DFT results

orthorhombic Ba2PdAuIn4 (Amm2) | DFT (r2SCAN) | shear modulus: 19.7 GPa | Young's modulus: 51.5 GPa | Poisson ratio: 0.31 | density: 7.65 g/cm³ | hydrostatic bulk modulus: 43.2 GPa | universal anisotropy index: 0.82
tetragonal Ca5Pd2Bi (I4/mcm) | DFT (r2SCAN) | shear modulus: 18.0 GPa | Young's modulus: 46.5 GPa | Poisson ratio: 0.29 | density: 4.52 g/cm³ | hydrostatic bulk modulus: 36.9 GPa | universal anisotropy index: 0.49